Simulation summary

Formula	System	Method	Remark	Result
amorphous SiO2 with 4.1 OH per nm²	band of the Si-Cl stretch of Cl bonded to Si (mixed with the skeletal bend at SiH bonded to Cl and two O; one mode per cell) at the reacting site after the step O-SiHCl2* + H2O → O-SiHCl(OH)* + HCl (earlier: SiHCl3 binds at O-H and loses Cl as HCl), 1.5 nm² cell	rev-vdW-DF2	such values missed their lab check in r2SCAN+rVV10; one small patch, and a learned potential made the glass; the product may have lower forms; less sure, as it couples to atoms that were held	harmonic frequency 495 cm^-1
Ir(111)-mediated conversion of Ir(acac)(CO)₂* to Ir(CO)₂* and acac*	acac: acetylacetonate	RPBE//rev-vdW-DF2	this method puts whole depositions too far uphill	reaction energy with each species adsorbed separately 0.48 eV